First-principles data

S penetration into γ-TiAl through its Al-terminated (110) surface, indices of the four-atom cell, 1.5 S atoms/nm², from its most stable site on the surface to that up to 2.15 Å deep by r²SCAN+rVV10 on rescaled rev-vdW-DF2 geometries (remark: not checked against measurements; the slab may have a lower magnetic state; the saddle leads to a state with a displaced host atom) → overall barrier (without zero-point energy) 3.39 eV
p(2×2)-O/Ir(111) (0.25 ML, fcc hollow), F atom (bonded to Ti; one of 2 alike) of intact adsorbed TiF4, coverage 0.98 × 10¹⁴ cm⁻² by RPBE ΔSCF on r²SCAN+rVV10 geometries (remark: its lab check passed, but had no case like this; partly dissociated, with a bond stretched by over 18%; a bond of the surface opens) → core-level F 1s binding energy (from the Fermi level, calibrated to one measured line) 683.07 eV
HfZrO4 (space group Pc), W on Hf's site next to Y on Zr's site, an ordered alloy, in its lowest form at each charge by DD-r²SCAN (remark: not checked against measurements) → relaxation volume (charge -1, Fermi level at the valence band top) 4.4 Å³, relaxation volume (charge -1, Fermi level at the conduction band bottom) 2.3 Å³
Al7 N8 Sc1 (space group Cm, monoclinic), Mn interstitial, ordered alloy by hybrid DFT (HSE06) (remark: a lower state may be missing; less sure for a partly filled d or f shell; the host's gap may be too narrow; this method missed its lab check) → transition level above valence band (+4/+3) 0.42 eV, transition level below conduction band (+4/+3) 4.93 eV, transition level above valence band (+3/+2) 1.32 eV, transition level below conduction band (+3/+2) 4.02 eV, transition level above valence band (+2/+1) 3.06 eV, transition level below conduction band (+2/+1) 2.29 eV
nitrogen on the oxygen site near the interface of a-HfO2 on a-InGaZn4O7, mixed Hf/In/Zn coordination (1/1/2), 0.8 Å inside a-InGaZn4O7 from interface 2 by hybrid DFT (HSE06) (remark: one site in one model; shallow levels aren't counted; includes a wider rearrangement of the stack; a more oxidized form may be more stable) → stable charge with the Fermi level at the VBM of amorphous InGaZn4O7 5 e, stable charge with the Fermi level at the CBM of amorphous InGaZn4O7 -1 e
aqueous reaction SiF3-NHSi(NH2)3 + F⁻ (Si–N cleavage, SiN_x cluster model), explicit solvation by 3 further H2O, 1 mol dm⁻³ etchant, by an associative mechanism by B3LYP-D4/C-PCM (remark: this method missed its lab check; ωB97M-V's Si-N barriers are far below those from measured etch rates) → Gibbs energy rise at 25 °C (between the two points that set ωB97M-V's barrier) 37.8 kJ/mol
β-SiC, pair made of a C-on-Si antisite and a C-on-Si antisite, 3C polytype, charge +1, spin 1/2, about Cs symmetry, nucleus: Si with 4 C at 1.87 to 1.90 Å, 1.9 Å from the atom with the most spin, mean of 2 alike by PBEsol on HSE06 geometries (remark: the isotropic part lacks core polarization) → isotropic ²⁹Si hyperfine coupling a 23.2 MHz, axial ²⁹Si hyperfine coupling b (A∥ = a + 2b) 0.38 MHz
a-InGaZnO (In:Ga:Zn = 2:3:1), Ga atom (neighbours O at 1.81, 1.85 and 1.85 Å; nearest metal In at 2.97 Å; 1.63 Å from the defect) at an O vacancy with one H 2.3 Å away (charge 0; as H on metal; the missing O was bonded to 2 In and 1 Ga; the metals nearest to the vacant site are Ga at 1.6 Å, In at 1.9 Å, In at 3.3 Å, In at 3.4 Å and Ga at 3.6 Å) by HSE06 on r²SCAN geometries (remark: not checked against measurements; a learned potential made the glass; this method's Ga and In couplings were 30 to 70% too small in two measured radicals; the isotropic part lacks core polarization; this form is never the stable one in HSE06) → isotropic ⁶⁹Ga hyperfine coupling 940 MHz, principal ⁶⁹Ga hyperfine value (smallest in size) 880 MHz, principal ⁶⁹Ga hyperfine value (middle in size) 886 MHz, principal ⁶⁹Ga hyperfine value (largest in size) 1053 MHz
amorphous ternary oxide containing indium and gallium in a mole ratio of 2 to 1, O atom (bonded to 2 In and 2 Ga at 1.99 to 2.20 Å), defect-free, melt-quenched sample 4 by DFT (r2SCAN) (remark: such values missed their lab check; a learned potential made the glass) → quadrupole coupling C_Q of ¹⁷O -2.72 MHz, field-gradient asymmetry η 0.24
amorphous InGaZnO4 of low density (5.53 g/cm³), O atom (of a hydroxyl; neighbours Zn at 1.98 Å (which has 4 O), In at 2.15 Å (5 O), In at 2.49 Å (6 O); H at 1.020 Å; 1.02 Å from the defect) at interstitial H (charge +1; as a hydroxyl; nearest metals Zn at 2.3 Å, Ga at 2.5 Å, In at 2.6 Å, Zn at 2.8 Å and In at 2.9 Å) by LAK with a full core hole on r²SCAN geometries (remark: such values missed their lab check; a learned potential made the glass) → shift of the onset of the O K-edge absorption (relative to the same atom without the defect) 1.97 eV, shift of the centroid of the O K-edge absorption (relative to the same atom without the defect) 1.01 eV
amorphous Ga-Zn oxide (Ga:Zn = 1:2), Ga atom (bonded to 4 O; 3.58 Å from the defect) at interstitial H (charge -1; as a hydroxyl; nearest metals Ga at 2.3 Å, Zn at 2.4 Å, Zn at 2.6 Å, Zn at 2.7 Å and Zn at 3.0 Å) by DFT (r2SCAN) (remark: such values missed their lab check; a learned potential made the glass; metals trap two of the electrons, and in HSE06 such forms are almost never as stable as charge +1; includes a lasting rearrangement of the glass) → quadrupole coupling C_Q of ⁷¹Ga -23.6 MHz, field-gradient asymmetry η 0.19
quartz-type GeO2, Ti substituting for Ge, lowest formation energy configuration for each q by hybrid DFT (HSE06) (remark: not checked against measurements) → change in formation energy at a hydrostatic volume change of -1.5% (charge 0) 40 meV, change in formation energy at a hydrostatic volume change of +1.5% (charge 0) -42 meV, change in formation energy at -2% biaxial strain in the (001) plane (charge 0) 84 meV, change in formation energy at +2% biaxial strain in the (001) plane (charge 0) -90 meV, change in formation energy at -1% strain under uniaxial stress along [100] in the most favourable orientation (charge 0) 0 meV, change in formation energy at +1% strain under uniaxial stress along [100] in the most favourable orientation (charge 0) -25 meV